{"formula": "Cu substitution for Mo at the (103)[010] symmetric tilt GB in C11b-type MoSi2", "case": "one impurity atom per 0.99 nm²", "xc": "DFT (PBEsol)", "remark": "not checked against measurements", "energy change on moving the solute from a substitutional site in bulk MoSi2 to the most stable segregation site [eV]": -0.61}